At the DFT (PBE) level, CoFe(11-20) surface (P-6m2) (d_slab = 6.1 Å) (remark: doubtful) shows a maximum local spin moment of 2.864 μB.
At the DFT (PBE) level, the (110) surface of NiAu (P4/mmm) (10.4 Å film) shows a calculated bandgap of 0.00 eV.
According to DFT (PBEsol), AlGa5P3As3 (Cm) has a mean separation ⟨d⟩ between aluminum and its 4 closest neighbors of 2.409 Å and a mean separation ⟨d⟩ between gallium and its 4 closest neighbors of 2.404 Å.
According to DFT-LDA, InGaAlAs3(010) surface (Imm2) (d_slab = 10.4 Å) has a valence band maximum below the vacuum level of 5.11 eV.
According to PET-MAD-S 1.6+D3(BJ) (machine-learned potential), a sheet of Ga2TeSe (R3m) (3 layers) has a cleavage energy of 0.30 J/m2.
According to rev-vdW-DF2, a sheet of 2H-WSSe (2 layers thick) (remark: doubtful) has a valence band maximum below the vacuum level of 4.43 eV.
At the r2SCAN meta-GGA level, the Ta_Pb defect in Ba2PbHfO6 (Fm-3m) (substituted fraction x = 1/4) shows a unit-cell parameter a of 8.447 Å, a mean dopant–neighbour distance over the 6 closest atoms of 2.028 Å and a per-atom volume change ΔV/V_0 of 0.033 %.
According to vdW-DF-C09, the Te_Br defect in ordered Rb0.5K0.5Br0.5I0.5 (R3m) (substituted fraction x = 1/7) has a total spin moment per cell of 1 μB and a maximum local spin moment of 0.799 μB.
According to DFT (PBE), manganese(II) selenate (Cmcm) has a maximum local spin moment of 4.064 μB. Measurements on it find an ordered moment of 4.76 μB (α, NiSO4 type, for Mn, 5 K, neutron diffraction).
According to r2SCAN meta-GGA, In2AlBAs4 (Pmm2) has a calculated bandgap of 0.47 eV.
At the r2SCAN meta-GGA level, Cu substituting for Zn in Cs2MgZnF6 (Fm-3m) (1 in 4) shows a calculated max. energy gap near E_F of 3.527 eV and a calculated highest occupied to lowest unoccupied eigenvalue gap of 1.381 eV.
According to GFN1-xTB (tight binding), Cl substituting for Se (site 1 of 4) in W2MoReSe8 (Pmm2) (1 in 16) (remark: doubtful: it relaxed to a cell whose proportions differ from the given one's by over 8%) has a density of electronic states g(E) within roughly 0.4 eV on either side of the Fermi level of 0.334 states/eV per atom.
At the PBE+D3(BJ) level, ordered TaW0.5Mo0.5S4 (Pmm2) shows a density of electronic states g(E) within roughly 0.4 eV on either side of the Fermi level of 0.418 states/eV per atom.
At the DFT (PBEsol) level, a (010) film of CdHg2Te3 (approx. thickness: 14 Å, orientation: {110} (parent cubic basis), substitution: S for outermost Te) shows an electron affinity (EA) of 5.07 eV.
At the PBE0@PBE level, In2S3 (R-3c) shows a calculated minimum direct energy gap of 2.369 eV. In the lab, In2S3 (β, tetragonal, spinel type, I41/amd) shows a smallest direct gap of 2.03 eV.
According to PBEsol+D3, ordered Hg0.4Zn0.6S0.8Se0.2(11-20) surface (R3m) (d_slab = 5.9 Å) (remark: doubtful: it includes the strain energy of another functional's geometry) has a surface energy σ of 0.62 J/m2.